Calculated properties

| formula | symmetry | method | remark | mixing energy relative to Ca3GeO and Sr3GeO in the Pm-3m structure [meV atom⁻¹] |
|---|---|---|---|---|
| Ca5SrGe2O2 | I4/mmm | r2SCAN+rVV10 | doubtful: the cell and its end members may not have kept one structure | 15.67 |
| CaSr5Ge2O2 | I4/mmm | r2SCAN | doubtful: the cell and its end members may not have kept one structure | 12.07 |
| CaSr2GeO | P4/mmm | r2SCAN | doubtful: the cell and its end members may not have kept one structure | 22.91 |